Cd3B2Pb3C2 (space group P-6m2), on the lattice of Cd3B2Ge3C2 / PBE / mean distance to the nearest neighbour: 2.256 Å / mean distance from the Pb site to its first shell of neighbours: 2.315 Å
Pt3PdGeSi3 (space group Pm) / PBE (remark: doubtful: it includes the strain energy of another functional's geometry) / formation energy: -0.58 eV per atom